Computed values

When Bi2O3 (P23) is calculated with DFT (r2SCAN), the shear modulus is 26 GPa and the Young's modulus is 66 GPa. When Bi2O3 (β (tetragonal)) is measured, the Young's modulus is 90 GPa (490 nm film on fused quartz, (021) oriented, nanoindentation). We ran DFT (r2SCAN) on CaY4N4 (No. 10) and found that its shear modulus is 79 GPa and its Young's modulus is 193 GPa. When Re4TcC3 (No. 187) is calculated with DFT-PBEsol, the shear modulus is 272 GPa and the Young's modulus is 672 GPa. We ran DFT (r2SCAN) on Ta2Nb3Re5 (No. 123) and found that its shear modulus is 150 GPa and its Young's modulus is 383 GPa. We ran DFT (r2SCAN) on Ti8N7 (Fm-3m) and found that its shear modulus is 153 GPa and its Young's modulus is 386 GPa. When ScNi4Zn (No. 216) is calculated with DFT (r2SCAN), the shear modulus is 75 GPa and the Young's modulus is 197 GPa. We ran r2SCAN+rVV10 on CsSbO3 (No. 148) and found that its shear modulus is 28 GPa and its Young's modulus is 70 GPa. When Ga8Al7Ge2SiAs14 (No. 8) is calculated with DFT (r2SCAN), the shear modulus is 39 GPa and the Young's modulus is 99 GPa. We ran DFT (r2SCAN) on Hf3In2C2 (No. 164) and found that its shear modulus is 69.6 GPa and its Young's modulus is 178 GPa. We ran DFT (r2SCAN) on Ru9Rh6PdAu8 (No. 157) and found that its shear modulus is 60 GPa and its Young's modulus is 164 GPa. We ran r2SCAN+U on CeNi2O4 (No. 129) and found that its shear modulus is 67 GPa and its Young's modulus is 177 GPa. We ran DFT (r2SCAN) on Mg3AlTe4 (No. 10) and found that its shear modulus is 11 GPa and its Young's modulus is 29 GPa. When TlSmMo2O8 (No. 60) is calculated with r2SCAN+rVV10, the shear modulus is 16 GPa and the Young's modulus is 43 GPa. When Ba3Nb2VO9 (No. 164) is calculated with DFT (r2SCAN), the shear modulus is 98 GPa and the Young's modulus is 241 GPa. We ran DFT-PBEsol on ScCuSb (No. 186) and found that its shear modulus is 49 GPa and its Young's modulus is 125 GPa. We ran DFT (r2SCAN) on Ni13Pt8Si2B6 (No. 225) and found that its shear modulus is 63 GPa and its Young's modulus is 176 GPa. We ran r2SCAN+rVV10 on V2O5 (No. 85) and found that its shear modulus is 38 GPa and its Young's modulus is 86 GPa. When CsLuSc2Hf2N6 (No. 164) is calculated with DFT (r2SCAN), the shear modulus is 101 GPa and the Young's modulus is 251 GPa. We ran DFT (r2SCAN) on NaTaN2 (No. 166) and found that its shear modulus is 107 GPa and its Young's modulus is 258 GPa. When Zr8Ru2N5 (No. 129) is calculated with DFT (r2SCAN), the shear modulus is 121 GPa and the Young's modulus is 306 GPa. We ran r2SCAN+rVV10 on Sr5Ir4As4Br2F4 (No. 129) and found that its shear modulus is 40 GPa and its Young's modulus is 101 GPa. When LiGaAlSbO6 (No. 33) is calculated with r2SCAN+rVV10, the shear modulus is 63 GPa and the Young's modulus is 166 GPa. When NaGe30MoTe32 (R3m) is calculated with r2SCAN+rVV10, the shear modulus is 27 GPa and the Young's modulus is 66 GPa. We ran DFT (r2SCAN) on NiPd3 (No. 164) and found that its shear modulus is 63 GPa and its Young's modulus is 169 GPa. We ran DFT (r2SCAN) on Y4SiTe3 (Cmmm) and found that its shear modulus is 39 GPa and its Young's modulus is 96 GPa. We ran r2SCAN+U+rVV10 on FeMoO4Cl (No. 129) and found that its shear modulus is 19 GPa and its Young's modulus is 50 GPa. We ran r2SCAN+U on LiNd3CuHf(SO4)4(TeO3)4 (No. 1) and found that its shear modulus is 26 GPa and its Young's modulus is 65 GPa. We ran DFT (r2SCAN) on Sc8InS4 (I4/m) and found that its shear modulus is 43 GPa and its Young's modulus is 109 GPa. We ran r2SCAN+U on Tl2CoTeO7 (No. 74) and found that its shear modulus is 61 GPa and its Young's modulus is 161 GPa. When monoclinic Dy2O3 (No. 12) is calculated with DFT (LDA), the shear modulus is 73 GPa and the Young's modulus is 192 GPa. Experimentally, Dy2O3 (Ia-3) has a shear modulus of 65 GPa (ceramic, 298 K, extrapolated to zero porosity) and a Young's modulus of 160 GPa (ceramic). We ran DFT (r2SCAN) on Ba8HfIr4Ta3O24 (No. 221) and found that its shear modulus is 97 GPa and its Young's modulus is 248 GPa. We ran DFT (r2SCAN) on PdReN2 (No. 187) and found that its shear modulus is 138 GPa and its Young's modulus is 358 GPa.